With PET-MAD-S 1.6 (machine-learned potential), we obtain for the (11-20) surface of BeSnAs2 (space group R3m) (7.9 Å film) a surface energy σ of 0.73 J/m2.
With LDA, we obtain for the (10-10) surface of TiNi2Al3 (space group P-3m1) (4.8 Å film) (remark: doubtful: it includes the strain energy of another functional's geometry) a surface energy σ of 1.70 J/m2.
Calculations on TlGaPAs(11-20) (space group P3m1) (8.2 Å film) with PBEsol yield a surface energy σ of 0.34 J/m2.
Calculations on CuTe2I(110) (space group P21/c) (8.0 Å film) with PBEsol yield a surface energy σ of 0.30 J/m2.
Calculations on Cu2Al3(10-10) (space group P-3m1) (10.8 Å film) with PET-MAD-S 1.6 (machine-learned potential) yield a surface energy σ of 1.65 J/m2.
With PBEsol, we obtain for ordered Mg0.4Hg0.4Zn0.2Te(010) (space group Cm) (9.0 Å film) a surface energy σ of 0.26 J/m2.
Calculations on RuPd2NiGe2(001) (space group P-4m2) (6.4 Å film) with PBEsol yield a surface energy σ of 1.41 J/m2.
With CHGNet 0.3.0+D3(BJ) (machine-learned potential), we obtain for strontium nickel tungstate(100) (space group I4/m) (11.2 Å film) (remark: not the ground state) a surface energy σ of 1.38 J/m2.
With optB88-vdW, we obtain for cubic lead fluoride(111) (10.2 Å film) (remark: doubtful: the cell isn't fully relaxed) a surface energy σ of 0.38 J/m2.
With MACE-MPA-0 (machine-learned potential), we obtain for PtCu3(100) (space group P2/m) (4.2 Å film) a surface energy σ of 1.64 J/m2.
Calculations on IrAl3(111) (space group Pm-3m) (11.1 Å film) with revPBE (remark: doubtful: it includes the strain energy of another functional's geometry) yield a surface energy σ of 0.83 J/m2.
Calculations on chalcopyrite copper indium diselenide(110) (space group I-42d) (4.1 Å film) with PET-OMAD-S (machine-learned potential) yield a surface energy σ of 0.34 J/m2.
With LDA, we obtain for ordered HgSe0.5Te0.5(110) (space group Pmc21) (7.8 Å film) (remark: doubtful: it includes the strain energy of another functional's geometry) a surface energy σ of 0.21 J/m2.
With SevenNet-l3i5 (machine-learned potential), we obtain for the (100) surface of LaNi2P2 (space group I4/mmm) (4.0 Å film) a surface energy σ of 0.98 J/m2.
With EAM (force field), we obtain for Ni2AuAg(010) (space group C2/m) (6.9 Å film) a surface energy σ of 1.33 J/m2.
When Ti (phase not stated) is measured, the mean surface energy is 1.7 J/m² (high temperature, printed temperature unit doubtful). Calculations on omega-phase titanium(11-20) (4.5 Å film) with PBE (remark: doubtful: it includes the strain energy of another functional's geometry) yield a surface energy σ of 1.95 J/m2.